Computed values

Formula, System, Functional, Remark, Average Cu nearest-neighbor distance [Å], Cu off-center displacement [Å], Mean NN distance d_NN of the replaced atom (undoped host) [Å]
ZnTe (space group F-43m) doped with 5.6×10²⁰ cm⁻³ Cu occupying 3.12% of the Zn sublattice, "neutral dopant in a periodic supercell, lattice parameters fixed at undoped r2SCAN+rVV10 values, -43m site symmetry", r²SCAN, not checked against measurements, 2.564, 0.00, 2.633